{"compound": "SnO (tin monoxide)", "system": "nanosheet, +1% biaxial strain in its plane", "method": "LDA", "strain energy [meV/atom]": 1.858, "mean in-plane stress (σ_xx + σ_yy)/2 (negative in compression) [N/m]": 0.826}
{"compound": "hcp iron", "space_group": "P6_3/mmc, #194", "system": "+1.12% shear strain between [1-100] and [11-20]", "method": "MEAM (force field)", "strain energy [meV/atom]": -2.128, "τ_shear [GPa]": -0.943}
{"compound": "La4AgAuCu2Se8", "space_group": "P2, #3", "system": "+1.5% uniaxial strain along [010]", "method": "PET-OMat-S (machine-learned potential)", "strain energy [meV/atom]": 0.535, "σ_uniaxial (tensile > 0) [GPa]": 0.469}
{"compound": "BaAlGe", "space_group": "P-6m2", "system": "+1.5% biaxial strain in the (0001) plane", "method": "PET-OMAD-S (machine-learned potential)", "strain energy [meV/atom]": 4.504, "mean in-plane stress (negative in compression) [GPa]": 1.671}
{"compound": "TiSi5C6", "space_group": "P3m1, #156", "system": "+1% uniaxial strain along [11-20]", "method": "PBEsol", "strain energy [meV/atom]": 1.234, "σ_uniaxial (tensile > 0) [GPa]": 3.869}
{"compound": "BiSb3SeTe5", "space_group": "Cm, #8", "system": "+0.8% biaxial strain in the (010) plane", "method": "SevenNet-0+D3(BJ) (machine-learned potential)", "strain energy [meV/atom]": 0.691, "mean in-plane stress (negative in compression) [GPa]": 0.436}
{"compound": "Ni2Cu3", "space_group": "C2/m, #12", "system": "-4.5% biaxial strain in the (001) plane, other dimensions held", "method": "LDA", "strain energy [meV/atom]": 79.28, "mean in-plane stress (negative in compression) [GPa]": -30.15}
{"compound": "antifluorite magnesium plumbide", "system": "+1.5% biaxial strain in the (001) plane", "method": "r2SCAN", "strain energy [meV/atom]": 3.187, "mean in-plane stress (negative in compression) [GPa]": 1.231}
{"compound": "KNaNiF4", "space_group": "Fmm2, #42", "system": "-1% biaxial strain in the (001) plane", "method": "CHGNet 0.3.0 (machine-learned potential)", "strain energy [meV/atom]": 0.884, "mean in-plane stress (negative in compression) [GPa]": -1.016}
{"compound": "Hf4ZrN5", "space_group": "Immm", "system": "+1.5% biaxial strain in the (001) plane", "method": "PET-OMAD-S (machine-learned potential)", "strain energy [meV/atom]": 8.117, "mean in-plane stress (negative in compression) [GPa]": 7.214}
{"compound": "ordered InAs0.75P0.25", "space_group": "P-43m, #215", "system": "+1.6% biaxial strain in the (001) plane", "method": "PBE", "strain energy [meV/atom]": 2.883, "mean in-plane stress (negative in compression) [GPa]": 1.045}
{"compound": "ZrSiTe (zirconium silicon telluride)", "space_group": "P4/nmm, #129", "system": "-3% uniaxial strain along [110]", "method": "PET-OMAD-S+D3(BJ) (machine-learned potential)", "strain energy [meV/atom]": 9.615, "σ_uniaxial (tensile > 0) [GPa]": -4.584}
{"compound": "cubic tungsten trioxide", "system": "-0.8% biaxial strain in the (111) plane", "method": "PBE", "strain energy [meV/atom]": 1.810, "mean in-plane stress (negative in compression) [GPa]": -2.377}
{"compound": "ordered Hf0.25Ti0.75Si2", "space_group": "C222, #21", "system": "+1% biaxial strain in the (001) plane", "method": "SevenNet-l3i5 (machine-learned potential)", "strain energy [meV/atom]": 2.528, "mean in-plane stress (negative in compression) [GPa]": 2.724}
{"compound": "SnSi5C6", "space_group": "P3m1, #156", "system": "+3% uniaxial strain along [11-20]", "method": "SevenNet-l3i5 (machine-learned potential)", "strain energy [meV/atom]": 9.567, "σ_uniaxial (tensile > 0) [GPa]": 8.979}
{"compound": "Mg2GeSiO6", "space_group": "R3", "system": "-2% biaxial strain in the (0001) plane", "method": "PBEsol", "remark": "doubtful", "strain energy [meV/atom]": 12.00}